We ran DFT-HSE06 on a Ga atom (bonded to 4 O at 1.80 to 1.91 Å; 4.6 Å from the defect's centre; 4.5 Å into the amorphous InGaZnO4 from the interface) at an O vacancy with added H (charge +3; 1.6 Å into the amorphous InGaZnO4 from the interface) in a stack of amorphous Al2O3 on amorphous InGaZnO4 (remark: one small model of the interface; includes a wider rearrangement of the stack; an unsure alignment; atoms move off their sites; the passivant doesn't stay bonded at the defect) and found that its intrinsic-atomic-orbital (IAO) charge of Ga (ground state) is 0.98 e.

When a Ga atom (bonded to 3 O at 2.00 to 2.21 Å; 1.8 Å from the defect's centre; 0.9 Å into the amorphous Al2O3 from the interface) at an O vacancy (charge 0; 1.9 Å into the amorphous Al2O3 from the interface) in a stack of bilayer of a-Al2O3 on top of a-InGa3Zn2O8 is calculated with DFT-HSE06 (remark: one small model of the interface), the intrinsic-atomic-orbital (IAO) charge of Ga (ground state) is 0.55 e.

When a Ga atom (bonded to 4 O at 1.80 to 1.89 Å; 3.4 Å from the defect's centre; 3.4 Å into the amorphous InGaZnO4 from the interface) at an O vacancy with added F (charge +1; 4.0 Å into the amorphous InGaZnO4 from the interface) in a stack of amorphous InGaZnO4 with an amorphous SiO2 overlayer (model #2) is calculated with DFT-HSE06 (remark: one small model of the interface; includes a wider rearrangement of the stack; atoms move off their sites), the intrinsic-atomic-orbital (IAO) charge of Ga (ground state) is 1.09 e.